| crystal | symmetry | case | method | remark | formation energy E_f [eV] |
|---|---|---|---|---|---|
| InGa2AlAs4 | I-4 | neutral Ga vacancy (site 1 of 2), 32-atom cell, from the pure elements | LDA | doubtful: it includes the strain energy of another functional's geometry | 3.58 |
| ordered Al2Ge0.5Si0.5O5 | Amm2 | neutral hydrogen interstitial, pure-element reservoirs, 48-atom supercell | optB88-vdW | doubtful: it includes the strain energy of another functional's geometry | 2.39 |
| Ga3In3P4As2 | Pmm2 | neutral vacancy on the arsenic sublattice (next to 2 Ga and 2 In), pure-element reservoirs, 24-atom supercell | r2SCAN | - | 2.69 |
| ZrGe2Si3N8 | Cc | neutral native germanium interstitial, pure-element reservoirs, 28-atom supercell | LDA | doubtful: it includes the strain energy of another functional's geometry | 2.85 |
| famatinite-type In0.25Ga0.75N | - | neutral fluorine interstitial, pure-element reservoirs, 32-atom supercell | LDA | doubtful: it includes the strain energy of another functional's geometry | 0.43 |
| Ni3VSe4 | P-43m | neutral vacancy on the selenium sublattice, pure-element reservoirs, 32-atom supercell | r2SCAN+rVV10 | - | 3.28 |
| ordered In0.8Ga0.2P0.4As0.6 | P1 | neutral vacancy on the arsenic sublattice (site 3 of 3), pure-element reservoirs, 30-atom supercell | PET-OMat-S (machine-learned potential) | - | 2.17 |
| SnPbMg2Se4 | Pmm2 | neutral vacancy on the selenium sublattice (site 2 of 4), pure-element reservoirs, 32-atom supercell | PET-OMat-S (machine-learned potential) | - | 2.33 |
| ZnLaF5 | C2/c | neutral vacancy on the lanthanum sublattice, pure-element reservoirs, 28-atom supercell | r2SCAN | - | 19.02 |
| Y4Ga2O | I4/mmm | neutral Y-on-Ga antisite, 35-atom cell, from the pure elements | LDA | doubtful: it includes the strain energy of another functional's geometry | 2.83 |
| Ti5In2 | C2/m | neutral H interstitial, 28-atom cell, Ti-rich | WC | doubtful: it includes the strain energy of another functional's geometry | -1.05 |
| TlGeVCl6 | P312 | neutral vacancy on the chlorine sublattice, pure-element reservoirs, 27-atom supercell | MACE-MPA-0 (machine-learned potential) | - | 1.98 |
| MgCdZnO3 | P-4m2 | neutral O vacancy (next to 2 Cd and 2 Zn), 48-atom cell, from the pure elements | r2SCAN | - | 3.14 |
| HfSb2 | P4/nmm | neutral vacancy on the antimony sublattice (5-fold site), 24-atom simulation cell, Sb-rich chemical potentials | r2SCAN | - | 2.42 |
| Ta3Nb2C2N3 | P3m1 | neutral N vacancy (next to 6 Ta), 40-atom cell, from the pure elements | optB88-vdW | doubtful: it includes the strain energy of another functional's geometry | 3.74 |
| W2Ru3Ir3 | P-6m2 | neutral W-on-Ru antisite, 24-atom cell, from the pure elements | mBEEF | doubtful: it includes the strain energy of another functional's geometry | 0.71 |